the reaction SiH4* → SiH3* + H* on Mo(110) precovered with 6.2 Br per nm², 1.12 nm² cell | harmonic transition-state theory on rev-vdW-DF2 (remark: this method missed its lab check on clean surfaces' barriers; an adsorbed state may be short-lived) | log10 of the reverse reaction rate per site in s⁻¹ at unit coverages and 300 °C: 5.9